First-principles data

Q: What does r2SCAN+rVV10 give for Cs2Ce2Se3S (P3m1)?
A: The occupied Se 4p band center relative to the valence band maximum is -2.59 eV, the sulfur 3p occupation number per atom is 4.9 and the occupied S 3p band center relative to the valence band maximum is -2.94 eV.

Task: estimate the DFT-r2SCAN result for Sr2Al3Ge (Pmm2).
Answer: volume-normalized absorption cross section of a small nanosphere in water (400–700 nm) 12 μm²/μm³ and volume-normalized absorption cross section of a small nanosphere in water (700–1350 nm) 6.2 μm²/μm³

Q: What does DFT-r2SCAN give for RbSm3F10 (Fm-3m)?
A: The Pugh's ratio B/G is 2.12, the compressional wave velocity is 5.03 km/s, the transverse sound velocity is 2.71 km/s, the average acoustic velocity is 3.02 km/s, the T_D is 366 K and the minimum phonon thermal conductivity is 0.96 W/m-K.

Q: What does DFT-r2SCAN give for Ba₂PdZn₇ (#115)?
A: The V/N is 22 A^3/atom.

Q: What does DFT-r2SCAN give for MgMnCr₄Se₈ (#216)?
A: The bulk modulus K is 73 GPa.

Task: estimate the DFT-r2SCAN result for Zr₂IrZn (#11).
Answer: volume-normalized absorption cross section of a small nanosphere in water (400–700 nm) 14 μm²/μm³ and volume-normalized absorption cross section of a small nanosphere in water (700–1350 nm) 4.7 μm²/μm³

Q: What does r2SCAN+rVV10 give for RbGdMgSe₃ (#63)?
A: The net spin moment is 0.0 μB/atom.

Q: What does DFT-r2SCAN give for K₂Zn₃(SeO₃)₄ (#15)?
A: The potassium 3p occupation number per atom is 6.0, the occupied K 3p band center relative to the valence band maximum is -11.33 eV, the zinc 3d occupation number per atom is 9.9, the occupied Zn 3d band center relative to the valence band maximum is -4.29 eV, the selenium 4p occupation number per atom is 2.1 and the occupied Se 4p band center relative to the valence band maximum is -4.67 eV.